Simulation summary

silicon dangling bond backed by one germanium, one oxygen and one silicon atom near the interface of HfO₂/SiO₂ on Si₀.₅Ge₀.₅(001) strained to the silicon lattice, 0.4 Å into the Si0.5Ge0.5 from interface 4, the lower (001) face of Si0.5Ge0.5 against SiO2, total charge 0, reaction: Si• + H2O → Si-OH + H by r2SCAN+rVV10 (remark: one path at one site in one model; the released atom ends up bonded, not free; more than one step, with one saddle converged; not checked against measurements) -> forward activation energy 1.39 eV, activation energy of the reverse reaction 1.59 eV
regular Si-N bond near the nitridated SiO₂/4H-SiC interface on either polar face of 4H-SiC, 0.3 Å into the amorphous SiO2 from interface 1, the Si face, (0001), of 4H-SiC against nitrided SiO2, total charge 0, reaction: Si-N + HF → Si-F + H-N by DFT-HSE06 (remark: one path at one site in one model; an end point may not be fully relaxed; more than one step, with one saddle converged; the path dips below its start; not checked against measurements) -> forward activation energy 1.30 eV
oxygen vacancy near the SiO₂/Si(110) interface, 5.0 Å into the amorphous SiO2 from interface 1, total charge 0, reaction: Si-Si + H2 → Si-H + H-Si by r2SCAN+rVV10 (remark: one path at one site in one model; not checked against measurements) -> forward activation energy 2.04 eV, activation energy of the reverse reaction 2.55 eV, ΔE = E_final − E_initial -0.52 eV
regular Si-N bond near the interface of Si₃N₄ on Si(001), 0.5 Å into the Si from interface 1, total charge 0, reaction: among the atoms of Si-N + HF, a step that breaks F-H and forms Si-F and N-H by DFT-r2SCAN (remark: one path at one site in one model; a more direct path may be much lower; not checked against measurements) -> forward activation energy 0.56 eV, activation energy of the reverse reaction 0.69 eV
regular bond between Ga and O near the interface of amorphous SiO₂ on β-phase Ga₂O₃(-201), 0.0 Å into the β-Ga2O3 from interface 1, total charge 0, reaction: Ga-O + H2O → Ga-OH + H-O by DFT-r2SCAN (remark: one path at one site in one model; the bonds that change differ from those named; not checked against measurements) -> forward activation energy 0.39 eV, activation energy of the reverse reaction 0.81 eV, ΔE = E_final − E_initial -0.42 eV
silicon dangling bond back-bonded to three silicon atoms near the interface of Al₂O₃ with Si(001), 0.9 Å into the Si from interface 1, the upper (001) face of Si against Al2O3, total charge 0, reaction: Si-H + NH3 → Si-NH2 + H2 by DFT-HSE06 (remark: one path at one site in one model; an end point may not be fully relaxed; more than one step, with one saddle converged; the path dips below its start; not checked against measurements) -> forward activation energy 0.91 eV
•N≡Ga3 center near the interface of HfO₂ on GaN(0001), 1.1 Å into the GaN from interface 2, the N face, (000-1), of GaN against HfO2, total charge +1, reaction: N-H + H on an anion → bare N + H2 by DFT-HSE06 (remark: one path at one site in one model; the bonds that change differ from those named; may include a change elsewhere in the stack; more than one step, with one saddle converged; a lower spin state wasn't relaxed; not checked against measurements) -> forward activation energy 5.63 eV
V_O near the SiO₂/relaxed Si₀.₂₅Ge₀.₇₅(001) interface, 0.1 Å into the Si0.25Ge0.75 from interface 1, total charge 0, reaction: Si-Si + H2 → Si-H + H-Si by HISS (remark: one path at one site in one model; may include a change elsewhere in the stack; the reactants have a lower arrangement; not checked against measurements) -> forward activation energy 2.31 eV, ΔE = E_final − E_initial -0.04 eV
regular Hf-O bond near the interface of monoclinic HfO₂(001) on amorphous SiO₂, 0.1 Å into the monoclinic HfO2 from interface 2, total charge 0, reaction: among the atoms of Hf-O + H2, a step that breaks Si-O and H-H and forms Si-H, Si-O and O-H by HISS (remark: one path at one site in one model; a more direct path may be much lower; not checked against measurements) -> forward activation energy 2.28 eV, activation energy of the reverse reaction 0.94 eV
missing O atom near the interface of an Al₂O₃ film on GaN(0001), 1.7 Å into the amorphous Al2O3 from interface 2, the N face, (000-1), of GaN against Al2O3, total charge +1, reaction: H in the O vacancy → the vacancy + H on a nearby anion by DFT-HSE06 (remark: one path at one site in one model; an end point may not be fully relaxed; more than one step, with one saddle converged; not checked against measurements) -> forward activation energy 2.99 eV
dangling bond on Si back-bonded to one Ge, one O and one Si near the interface between SiO₂ and Si₀.₅Ge₀.₅(001) strained to the Si lattice, 0.7 Å into the Si0.5Ge0.5 from interface 2, total charge 0, reaction: Si• + HF → Si-F + H by DFT-HSE06 (remark: one path at one site in one model; the released atom ends up bonded, not free; an end point may not be fully relaxed; the climb out of an intermediate well exceeds this barrier; more than one step, with one saddle converged; the path dips below its start; not checked against measurements) -> forward activation energy 0.28 eV
SiO₂ on pseudomorphic Si₀.₇₅Ge₀.₂₅(110) with the in-plane lattice constant of Si, Si dangling bond (backed by three Si, a centre of the Pb family) near the interface, 0.9 Å into the Si0.75Ge0.25 from interface 1, total charge 0, reaction: Si-H + H2O → Si-OH + H2 by HISS (remark: one path at one site in one model; not checked against measurements) -> forward activation energy 1.69 eV, activation energy of the reverse reaction 2.03 eV, ΔE = E_final − E_initial -0.34 eV
an O vacancy near the interface of amorphous Y2O3 on amorphous SiO2, 1.3 Å into the amorphous Y2O3 from interface 1, total charge 0, reaction: among the atoms of the O vacancy + H2, a step that breaks Y-O, Y-H, Y-O and Y-H and forms Y-H, Y-O, Y-H and Y-H by r2SCAN+rVV10 (remark: one path at one site in one model; a more direct path may be much lower; an end point may not be fully relaxed; more than one step, with one saddle converged; not checked against measurements) -> forward activation energy 1.37 eV
germanium dangling bond back-bonded to three germanium atoms near the interface of SiO₂ with Ge(001), 1.1 Å into the Ge from interface 2, total charge +1, reaction: Ge-H → bare Ge + H in a nearby bond by DFT-r2SCAN (remark: one path at one site in one model; a carrier stays in the bands, so the reacting atoms have another charge; not checked against measurements) -> forward activation energy 1.89 eV
a regular Ge-Ge bond near the interface of GeO2 on Ge(001) (model 2), 0.0 Å into the Ge from interface 1, total charge 0, reaction: Ge-Ge + H2 → Ge-H + H-Ge by HISS (remark: one path at one site in one model; not checked against measurements) -> forward activation energy 2.44 eV, activation energy of the reverse reaction 1.92 eV, ΔE = E_final − E_initial 0.52 eV
normal Al–O bond near the Al₂O₃/In₀.₅Ga₀.₅As interface on the As-terminated (001) face, 1.0 Å into the amorphous Al2O3 from interface 1, the upper As-terminated (001) face of In0.5Ga0.5As against Al2O3, total charge 0, reaction: Al-O + NH3 → Al-NH2 + H-O by HISS (remark: one path at one site in one model; the bonds that change differ from those named; an end point may not be fully relaxed; not checked against measurements) -> forward activation energy 3.00 eV
threefold-coordinated Ga atom with one dangling bond and three N neighbours, near the interface between SiO₂ and GaN(1-100), 0.7 Å into the GaN from interface 2, total charge 0, reaction: Ga• + HF → Ga-F + H by DFT-HSE06 (remark: one path at one site in one model; an end point may not be fully relaxed; more than one step, with one saddle converged; not checked against measurements) -> forward activation energy 1.64 eV, activation energy of the reverse reaction 0.75 eV
O vacancy near the a-Al₂O₃/monolayer-MoS₂ interface, 2.1 Å into the amorphous Al2O3 from interface 1, total charge 0, reaction: the O vacancy + H2 → 2 H on its cations by HISS (remark: one path at one site in one model; may include a change elsewhere in the stack; not checked against measurements) -> forward activation energy 0.64 eV, activation energy of the reverse reaction 1.76 eV, ΔE = E_final − E_initial -1.12 eV
a Ge dangling bond (backed by two Ge and one O) near the interface of HfO2 on Ge(001), 0.4 Å into the Ge from interface 2, the lower (001) face of Ge against HfO2, total charge 0, reaction: among the atoms of Ge-H + HF, a step that breaks Ge-H, O-Hf, Hf-O, O-H and Hf-F and forms Ge-F, Hf-O and H-H by DFT-HSE06 (remark: one path at one site in one model; a more direct path may be much lower; an end point may not be fully relaxed; may include a change elsewhere in the stack; more than one step, with one saddle converged; the path dips below its start; not checked against measurements) -> forward activation energy 1.41 eV
V_O near the a-La₂O₃/a-HfO₂ interface, 2.3 Å into the amorphous La2O3 from interface 1, total charge +1, reaction: H in the O vacancy → the vacancy + H on a nearby anion by HISS (remark: one path at one site in one model; may include a change elsewhere in the stack; not checked against measurements) -> forward activation energy 2.18 eV, activation energy of the reverse reaction 0.35 eV, ΔE = E_final − E_initial 1.83 eV
an N vacancy near the interface of Si3N4 on the polar faces of Al0.25Ga0.75N, 5.9 Å into the Al0.25Ga0.75N from interface 2, the N face, (000-1), of Al0.25Ga0.75N against Si3N4, total charge +1, reaction: the N vacancy + H2 → 2 H on its cations by DFT-r2SCAN (remark: one path at one site in one model; the start is hardly a minimum; not checked against measurements) -> forward activation energy 0.00 eV, ΔE = E_final − E_initial -2.23 eV
O vacancy near the interface of SiO₂ on the polar faces of Al₀.₂₅Ga₀.₇₅N, 1.0 Å into the amorphous SiO2 from interface 1, the metal face, (0001), of Al0.25Ga0.75N against SiO2, total charge +2, reaction: H in the O vacancy + H on a nearby anion → the vacancy + H2 by DFT-r2SCAN (remark: one path at one site in one model; the H2 is bound to the site; not checked against measurements) -> forward activation energy 0.81 eV, activation energy of the reverse reaction 0.04 eV, ΔE = E_final − E_initial 0.77 eV
Si dangling orbital (•Si≡Ge2O) in the near-interface region of HfO₂/SiO₂ on (001)-oriented Si₀.₇₅Ge₀.₂₅ strained to the Si lattice, 0.4 Å into the Si0.75Ge0.25 from interface 4, the lower (001) face of Si0.75Ge0.25 against SiO2, total charge +1, reaction: Si-H → H in one of that atom's back bonds by HISS (remark: one path at one site in one model; a carrier stays in the bands, so the reacting atoms have another charge; the same calculation in HSE06 missed its lab check) -> forward activation energy 2.18 eV, activation energy of the reverse reaction 0.14 eV, ΔE = E_final − E_initial 2.04 eV